Simulation summary

At the PBEsol+D3(BJ) level, CdZnS2 (Pmm2) shows a calculated widest gap near the Fermi level of 1.437 eV and a calculated gap between filled and empty levels of 1.437 eV.

At the HSE06 level, SrAsH(110) (P2$_{1}$/m, monoclinic) (slab thickness = 9.5 Å) shows a calculated band gap of 1.61 eV.

At the MACE-MPA-0 (machine-learned potential) level, a zinc atom occupying a cadmium lattice site (4-fold site) in Cd$_{2}$OS (Pnma, orthorhombic) (substitution level 1/16) shows a substitution energy of -0.57 eV.

According to HSEsol, a neutral Li interstitial in LiVO2 (I41/amd) (32-atom cell) (remark: doubtful: the run may have ended in a false, metastable or unconverged electronic or spin state) has a net spin moment of the cell of 0.376 μB and a largest spin moment on one atom of 1.707 μB.

According to r2SCAN, Pb$_{6}$S$_{2}$Se$_{3}$Te (P$\bar{3}$m1, trigonal) has a calculated widest gap near the Fermi level of 0.696 eV and a calculated gap between filled and empty levels of 0.696 eV.

According to r2SCAN+rVV10, Ga substituting for Ni (site 2 of 5) in Fe4Co2PtNi9 (Pmmm) (5.56% Ga) has a density of states within about 0.4 eV of the Fermi level of 0.543 states/eV per atom, a spin polarisation near the Fermi level of -47.19 %, a net spin moment of the cell of 44.15 μB and a largest spin moment on one atom of 3.217 μB.

At the TM level, a titanium atom occupying a vanadium lattice site in Ca$_{3}$VN$_{3}$ (Cmcm, orthorhombic) (substitution level 1/4) shows a net spin moment of the cell of 1 μB and a largest spin moment on one atom of 0.408 μB.

At the LDA level, a sulfur atom occupying an iodine lattice site (site 2 of 5) in niobium pentaiodide (P2$_{1}$/c, monoclinic) (substitution level 1/20) shows a substitution energy of 1.00 eV.